Computed values

With vdW-DF2, we obtain for pentakis(dimethylamino)tantalum(V) adsorbed on clean titanium(0001) (not dissociated, surface concentration 0.84E14 cm-2) (remark: partly dissociated, with a bond stretched by over 18%; at best metastable, as a reacted form is lower in r2SCAN+rVV10) a shortest bond from adsorbate Ta to surface Ti of 3.10 Å.